| crystal | symmetry | method | remark | highest Γ-point phonon frequency [cm⁻¹] |
|---|---|---|---|---|
| MgPtCuGa | #216 | BLYP | without LO-TO splitting | 273 |